First-principles data

SiGe<sub>2</sub>C (No. 115), +1.5% axial strain in the [100] direction; DFT (PBEsol); lowest optical phonon at the zone centre (negative if imaginary) 118.6 cm⁻¹